First-principles data

Q: What does LDA+U give for orthorhombic ZrSn₂GeO₈ [Cmm2, No. 35]?
A: The mean electron effective mass is 0.29 electron masses.

Task: estimate the DFT (LDA) result for Au3Cu [Pm-3m] (-1% uniaxial strain along [001]) (remark: doubtful).
Answer: density of states within about 0.2 eV of the Fermi level 0.307 states/eV per atom